DFT results

NbNiSi (I4/mmm) by MACE-MPA-0 (machine-learned potential) => E_form -0.69 eV per atom
BaSrPtGa (R3m), at 2 GPa by PBEsol => calculated energy band gap 0.00 eV